DFT results

single Ru adatom on bare Ti-terminated TiN(111) by rev-vdW-DF2 -> shortest interatomic distance to Ti at the top of the lowest hopping barrier 2.31 angstrom, adatom height at the transition state of the easiest hop, relative to the clean surface's outermost atom 1.77 angstrom, atoms-in-molecules (AIM) charge at the saddle point of the minimum-barrier hop -1.10 e, Hirshfeld spin moment (absolute value) of the diffusing adatom at the top of the lowest hopping barrier 0.06 μ_B
Rh adatom on Ti(0001) by PBEsol (remark: the program warned about an electronic state) -> shortest interatomic distance to Ti at the top of the lowest hopping barrier 2.29 angstrom, adatom height at the transition state of the easiest hop, relative to the clean surface's outermost atom 1.65 angstrom, Hirshfeld spin moment (absolute value) of the diffusing adatom at the top of the lowest hopping barrier 0.00 μ_B